Calculated properties

polar orthorhombic HfO2 in Pca2_1, No. 29, substitutional fluorine impurity at the oxygen site next to a substitutional yttrium impurity at the hafnium site, charge +1, spin 1/2, on the O site with 3 Hf at a mean 2.10 Å, about C1 symmetry, nucleus: O with 2 Hf at 2.12 to 2.17 Å, 1 Y at 2.36 Å and 1 O at 2.39 Å, with the most spin | DFT-HSE06 (remark: the electron may be partly the host's own) | isotropic ¹⁷O hyperfine coupling a -50.2 MHz | axial ¹⁷O hyperfine coupling b (A∥ = a + 2b) -105 MHz | quadrupole coupling eQVzz/h of ¹⁷O -11.5 MHz | field-gradient asymmetry η 0.13 | net spin on the atom (in its Voronoi cell) 0.678 electrons | net s spin on the atom (in its PAW sphere) 0.011 electrons
α-Al2O3, substitutional chlorine impurity at the oxygen site next to a substitutional gallium impurity at the aluminum site, charge +2, spin 1/2, about C1 symmetry, nucleus: O with 3 Al at 1.87 to 2.04 Å and 1 Ga at 2.11 Å, 2.64 Å from the atom with the most spin | DD-PBE0 on HSE06 geometries | isotropic ¹⁷O hyperfine coupling a -4.28 MHz | axial ¹⁷O hyperfine coupling b (A∥ = a + 2b) -4.68 MHz | net spin on the atom (in its Voronoi cell) 0.024 electrons
monoclinic ZrO2 in P2_1/c, No. 14, substitutional magnesium impurity at the zirconium site next to a substitutional tantalum impurity at the zirconium site, charge 0, spin 1/2, about C1 symmetry, nucleus: O with 3 Zr at 2.06 to 2.22 Å, 2.64 Å from the atom with the most spin | DD-PBE0 on HSE06 geometries (remark: this charge is never the stable one) | isotropic ¹⁷O hyperfine coupling a -14.0 MHz | axial ¹⁷O hyperfine coupling b (A∥ = a + 2b) -11.5 MHz | quadrupole coupling eQVzz/h of ¹⁷O -1.48 MHz | net spin on the atom (in its Voronoi cell) 0.067 electrons